formula & space group & method & strongest infrared line wavenumber [1/cm] & integrated molar absorption coefficient of the strongest IR band [km/mol] & sum of IR intensities [km/mol] & highest polar LO phonon frequency [1/cm] \\
\hline
Tl2TiO3 & Pnma & DFT (r2SCAN) & 623 & 1582 & 6170 & 771 \\